First-principles data

At the PBEsol level, PtSi in Pnma, orthorhombic (MnP-type, b < a < c, (010)[001] shear, all other stress components relaxed) (remark: in r2SCAN the structure is unstable, or nearly so, even before it's strained) shows a shear force per unit deformed area at 17.5% shear strain of 10.5 GPa, a shear force per unit deformed area at 18.4% shear strain of 10.3 GPa, a shear force per unit deformed area at 19.2% shear strain of 9.13 GPa and a shear force per unit deformed area at 21% shear strain of 8.20 GPa.

According to r2SCAN, RuSi in Pm-3m, cubic ([001] shear on (110) at fixed hydrostatic p = 8 GPa, other σ_ij relaxed, σ and ε taken with respect to the unsheared state at p) (remark: past the first instability in r2SCAN) has a shear force per unit deformed area at 35% shear strain of 19.7 GPa.

According to RPBE, WC in P-6m2, hexagonal (WC structure, sheared on the (10-10) plane in the [0001] direction, all other stresses zero) has a shear force per unit deformed area at 1.4% shear strain of 4.08 GPa, a shear force per unit deformed area at 3.5% shear strain of 10.1 GPa, a shear force per unit deformed area at 7% shear strain of 19.5 GPa, a shear force per unit deformed area at 10.5% shear strain of 27.1 GPa, a shear force per unit deformed area at 12.2% shear strain of 29.7 GPa and a shear force per unit deformed area at 14% shear strain of 31.0 GPa.

At the RPBE level, AlAs in F-43m, cubic ([11-2] shear on (111) at fixed hydrostatic p = 4 GPa, other σ_ij relaxed, σ and ε taken with respect to the unsheared state at p) shows a shear force per unit deformed area at 1.4% shear strain of 0.44 GPa, a shear force per unit deformed area at 3.5% shear strain of 1.06 GPa, a shear force per unit deformed area at 7% shear strain of 1.98 GPa, a shear force per unit deformed area at 10.5% shear strain of 2.74 GPa, a shear force per unit deformed area at 14% shear strain of 3.37 GPa and a shear force per unit deformed area at 17.5% shear strain of 3.87 GPa.

At the PBEsol level, Al3Sc in Pm-3m (L12 structure, under a constant hydrostatic pressure of 8 GPa, in shear on (111) along [11-2], other stresses relaxed, stress and strain counted from the hydrostatic state) shows a shear force per unit deformed area at 21% shear strain of 8.47 GPa and a shear force per unit deformed area at 24.5% shear strain of 7.14 GPa.

At the RPBE level, Re in P63/mmc, hexagonal (sheared along [1-100] on (0001), cell otherwise free to relax) (remark: in r2SCAN the structure is unstable, or nearly so, even before it's strained) shows a shear force per unit deformed area at 8.8% shear strain of 10.1 GPa, a shear force per unit deformed area at 9.2% shear strain of 9.87 GPa, a shear force per unit deformed area at 9.6% shear strain of 9.40 GPa and a shear force per unit deformed area at 10.5% shear strain of 8.63 GPa.

At the RPBE level, TaSi2 in P6222, hexagonal (C40-type, sheared along [01-10] on the (0001) plane, remaining stresses relaxed to zero) shows a shear force per unit deformed area at 18.5% shear strain of 18.8 GPa, a shear force per unit deformed area at 19.2% shear strain of 18.8 GPa, a shear force per unit deformed area at 20.1% shear strain of 18.2 GPa and a shear force per unit deformed area at 21% shear strain of 17.7 GPa.

According to RPBE, ZrAl3 in I4/mmm, tetragonal (D0₂₃ structure, (001)[010] shear, all other stresses relaxed) has a shear force per unit deformed area at 28% shear strain of 4.34 GPa.

At the PBEsol level, an ordered alloy with Te on 1 of 16 Si sites in Si in Fd-3m (neutral Si15Te cell of symmetry R3m, in shear on (111) along [11-2], other stresses relaxed) (remark: the cell distorts with no load, and only one orientation of that was followed; a metastable form, as the cell has a lower one with no load) shows a shear force per unit deformed area at 1.4% shear strain of 0.44 GPa, a shear force per unit deformed area at 3.5% shear strain of 1.03 GPa, a shear force per unit deformed area at 7% shear strain of 1.92 GPa, a shear force per unit deformed area at 8.8% shear strain of 2.26 GPa, a shear force per unit deformed area at 9.6% shear strain of 2.38 GPa and a shear force per unit deformed area at 10.5% shear strain of 2.45 GPa.

At the r2SCAN level, ordered In-for-Ge substitution (1 per 16 Ge sites) in Ge in Fd-3m, cubic (cell formula Ge15In, SG F-43m, charge 0, shear plane (111), shear direction [11-2], other σ_ij = 0) shows a shear force per unit deformed area at 1.4% shear strain of 0.41 GPa, a shear force per unit deformed area at 3.5% shear strain of 1.07 GPa, a shear force per unit deformed area at 7% shear strain of 2.11 GPa, a shear force per unit deformed area at 10.5% shear strain of 3.10 GPa, a shear force per unit deformed area at 14% shear strain of 3.95 GPa and a shear force per unit deformed area at 17.5% shear strain of 4.65 GPa.

At the RPBE level, MgAl2O4 in Fd-3m (spinel structure, in shear on (111) along [1-10], other stresses relaxed) (remark: past the first instability in r2SCAN) shows a shear force per unit deformed area at 28% shear strain of 12.2 GPa, a shear force per unit deformed area at 31.5% shear strain of 13.3 GPa, a shear force per unit deformed area at 35% shear strain of 14.1 GPa, a shear force per unit deformed area at 38.5% shear strain of 14.7 GPa, a shear force per unit deformed area at 40.3% shear strain of 14.7 GPa and a shear force per unit deformed area at 42% shear strain of 14.7 GPa.

According to r2SCAN, ordered Si-for-Ga substitution (1 per 8 Ga sites) in GaAs in F-43m, cubic (cell formula Ga7SiAs8, SG F-43m, charge 0, shear plane (111), shear direction [11-2], other σ_ij = 0) has a shear force per unit deformed area at 1.4% shear strain of 0.27 GPa, a shear force per unit deformed area at 3.5% shear strain of 0.59 GPa, a shear force per unit deformed area at 7% shear strain of 1.14 GPa, a shear force per unit deformed area at 10.5% shear strain of 1.79 GPa, a shear force per unit deformed area at 14% shear strain of 2.48 GPa and a shear force per unit deformed area at 17.5% shear strain of 3.20 GPa.